| Crystal | Symmetry | Functional | Remark | Result |
|---|---|---|---|---|
| Au2In4Np2Y3 | Pbam, no. 55 | GGA-PBEsol | - | density 10.26 g/cm³; states at Fermi level 1.35 per eV per atom |
| Ni2O3(ClO4) | P-3 | r²SCAN | the magnetic order is undecided | largest atomic moment 1.69 μB; magnetisation 0.08 T; lead of parallel spins over the best other order 0.0 meV per magnetic atom |